Calculated properties

crystal	case	method	remark	transition-state energy (relative to the separated reactants) [eV]	reaction energy (from the separated reactants to the adsorbed products) [eV]	reaction energy (from the separated reactants to the separated products) [eV]
amorphous SiO2 surface with an OH density of 4.1 nm⁻²	reaction O-[C5H15N2Si]* + MoCl5 → O-MoCl4* + [C5H15N2Si]Cl at a full inhibitor layer of tris(dimethylamino)(methyl)silane (bound by SiMe(NMe2)3 + H* → SiC5H15N2* + C2H7N; 1.4 per nm²), lateral cell area: 1.45 nm²	r2SCAN+rVV10	not checked against measurements; one patch of a glass that a learned potential made; the slab has a lower form	1.06	-0.04	0.30